- Er3Au3Sb4 (I-43d): DFT (r2SCAN) average volume per atom 23.8 Å3/atom
- Nb3Fe8Al9 (P4/mmm): DFT (r2SCAN) formation energy from the elements -0.17 eV atom⁻¹
- NiAs-type beryllium telluride: DFT (r2SCAN) formation energy from the elements 0.10 eV atom⁻¹
- Ho2Pd3Sb2 (P-4m2): DFT (r2SCAN) mass density 10.07 g/cc, density of states at the Fermi energy 0.165 per eV per atom
- Cs2BiOF3 (Pmc21): DFT (r2SCAN) magnetic moment 0.00 μB/atom
- K2MgH4 (I4/mmm): DFT (PBE) calculated energy band gap 3.45 eV
- LiCa3 (R-3m): r²SCAN+rVV10 mass density 1.40 g/cc, E_coh 2.02 eV atom⁻¹, density of states at the Fermi energy 1.032 per eV per atom
- CsLiCd3O4 (Cm): DD-r²SCANH with spin-orbit coupling calculated energy band gap 3.05 eV
- ZrPd2Zn (Fm-3m): DFT (PBE) magnetic moment 0.00 μB/atom
- NaYRh4B4 (F222): DFT (r2SCAN) mass density 6.69 g/cc, formation energy with respect to competing phases -4 meV/atom, E_coh 5.77 eV atom⁻¹, density of states at the Fermi energy 0.17 per eV per atom
- RhSe (P63/mmc): DFT (r2SCAN) mass density 8.91 g/cc, formation energy with respect to competing phases 132 meV/atom, E_coh 4.28 eV atom⁻¹, density of states at the Fermi energy 0.65 per eV per atom
- CaFeO2Cl (C2/m): r²SCAN+U max. atomic moment 3.81 μ_B, saturation magnetization 0.00 T, energy change from FM to the most stable non-FM ordering -109 meV per magnetic atom